First-principles data

## Na3BiO3 [I-43m]
r2SCAN results
bulk modulus K: 45 GPa

## YInTe<sub>2</sub> [C2/m]
r2SCAN+rVV10 results
bulk modulus K: 28 GPa

## Nd(NO<sub>3</sub>)(SO<sub>4</sub>)·3H<sub>2</sub>O [P2<sub>1</sub>/m]
r2SCAN+rVV10 results
bulk modulus K: 41 GPa

## La<sub>2</sub>Fe<sub>5</sub>Si<sub>4</sub> [Fmmm]
r2SCAN results
bulk modulus K: 102 GPa

## LaInO [P4/nmm]
r2SCAN results
bulk modulus K: 57 GPa

## Mg<sub>3</sub>NiPt<sub>2</sub>In<sub>3</sub> [P-62m]
r2SCAN results
bulk modulus K: 95 GPa

## VWCrMn [F-43m]
r2SCAN results
bulk modulus K: 195 GPa

## CaRuRhAs<sub>2</sub> [I-4m2]
r2SCAN results
bulk modulus K: 78 GPa

## La6SiSe2S3 [C2/m]
r2SCAN+rVV10 results
bulk modulus K: 77 GPa

## Co<sub>4</sub>Ga [I4/m]
r2SCAN results
bulk modulus K: 185 GPa

## CuRhSe4 [P2/m]
r2SCAN results
bulk modulus K: 50 GPa

## Na2US3 [C2/m]
r2SCAN results
bulk modulus K: 41 GPa